Computed values

Compound  Symmetry  System  Theory  Remark  Result
C  Fd-3m  Be on C's site, net spin 1 μB at charge -1 and 0 μB at charge -2  DD-r²SCAN  such values missed their lab check  vertical emission energy for radiative electron capture at charge state -1 2.82 eV; optical ionization energy (vertical) for electron detrapping from charge -2 3.54 eV; vertical PL energy, valence band hole captured by the defect at q = -2 2.05 eV; vertical optical transition energy for hole ionization at q = -1 2.77 eV
amorphous indium zinc oxide with an atomic In:Zn ratio of 1:3  -  Zn atom (bonded to 4 O; to 5 O without the defect; 2.33 Å from the defect) at interstitial H (charge -1; as a hydroxyl; nearest metals Zn at 2.2 Å, Zn at 2.3 Å, Zn at 2.4 Å, Zn at 2.6 Å and In at 2.8 Å)  DFT (r2SCAN)  such values missed their lab check; a learned potential made the glass; it may ionize in a larger cell; metals trap two of the electrons, and in HSE06 such forms are almost never as stable as charge +1  C_Q(⁶⁷Zn) 15.0 MHz; asymmetry η$_Q$ of the quadrupole coupling tensor 0.65
α-quartz silica  -  P$_{\mathrm{Si}}$–V$_{\mathrm{Si}}$, charge -3, atom: P with 4 O at 1.46 to 1.60 Å, part of the defect  PBEsol ΔSCF on r²SCAN geometries  such values missed their lab check, which had only other elements; an unsure alignment  ΔE$_B$(P 2p) relative to P_Si (q = +1) -4.38 eV
hydrogenated amorphous SiC with 42 atomic percent hydrogen (simulated as Si$_{40}$C$_{44}$H$_{60}$)  -  reaction Si-CH3 + NH3 → Si-NH2 + CH4 of one molecule with one Si-CH3 bond, at one 1.88 Å bond picked as typical, with the attacked Si bonded to 4 C, and the leaving C to 3 H and 1 Si at angles of 106°, 108° and 120° to the bond, with the molecule beside it, before it reacts  r²SCAN+rVV10  the glass is a bond-switching model  Bader charge on Si at the site of attack 2.78 e; Bader charge of the leaving carbon -0.73 e; partial charge (Bader) on the molecule's N -1.20 e; Bader effective charge of the H atom that undergoes transfer 0.40 e
monoclinic HfO2  P21/c  interstitial N, charge 0, spin 1/2, about C1 symmetry, nucleus: Hf with 7 O at 2.09 to 2.29 Å and 1 N at 2.19 Å, 2.19 Å from the atom with the most spin  hybrid DFT (HSE06)  the isotropic part lacks core polarization  smallest-magnitude principal value of the ¹⁷⁷Hf hyperfine tensor -9.41 MHz; ¹⁷⁷Hf principal hyperfine coupling constant (middle by magnitude) -11.3 MHz; ¹⁷⁷Hf HFC principal value A$_{ii}$ (greatest in magnitude) -11.9 MHz
homogeneous gas reaction in which Si(CH$_3$)$_4$ and Si$_2$H$_6$ swap ligands to yield SiH(CH$_3$)$_3$ and CH$_3$SiH$_2$SiH$_3$  -  -  ωB97M-V//ωB97X-D3(BJ)  -  κ$_{Eck}$ at 100 °C for the highest-lying TS 1.1; κ$_{Eck}$ at 200 °C for the highest-lying TS 1.1; κ$_{Eck}$ at 300 °C for the highest-lying TS 1.1; κ$_{Eck}$ at 400 °C for the highest-lying TS 1
beta-silicon nitride  -  point defect Ti$_{\mathrm{i}}$, charge 0, spin 1, about Ci symmetry, nucleus: Ti with 6 N at 2.44 to 2.46 Å and 6 Si at 2.71 to 2.81 Å, part of the defect and with the most spin  DD-PBE0 on HSE06 geometries  not checked against measurements; this charge is never the stable one  e²qQ/h of ⁴⁷Ti 24.9 MHz
the aqueous cleavage of the Si-H bond of Si(OSiH3)3-H (a cluster model of silicon's native oxide) by HF with acetic acid  -  3 further explicit waters, etchant at 1 mol/L, its parts already together, associative path  ωB97M-V/SMD//B3LYP-D4  this method missed its lab check  reactant complex (RC) electronic energy relative to infinitely separated reactants -27.3 kJ/mol; ΔE‡_el (separated reactants → TS1, Si-F bond formation) -4.9 kJ/mol; ΔE$_{elec}$ of the intermediate (adduct) vs. separated reactants -33.4 kJ/mol; E$_{elec}$ of the Si–H cleavage/H-transfer transition state TS2 relative to the sum of the isolated reactant energies 14.9 kJ/mol; ΔE$_{el}$(separated reactants → product complex) -114.5 kJ/mol